First-principles data

Formula	Space group	Method	Incompressibility [GPa]
Y-Pd-Ga-Al compound YPdGa₂Al₄	P4/mmm, no. 123	MACE-MPA-0 (machine-learned potential)	92
MgNb2B6	P6/mmm	HSEsol	268
lithium hafnium iridium germanide LiHfIrGe	F-43m, no. 216	PET-OMat-S (machine-learned potential)	153
lithium gold arsenide Li₂AuAs	P6₃/mmc, no. 194	PET-OMat-S (machine-learned potential)	50
CsKBr2	R-3m	BLYP+D3	14
ordered La₂PtSi₂.₅Ge₀.₅	Fmm2, no. 42	PET-OMat-S (machine-learned potential)	88
Ta-Rh-Al compound TaRh₂Al	P4/mmm, no. 123	PBEsol	238
ScAl₄Sb₂P₃	P1, no. 1	PBEsol	64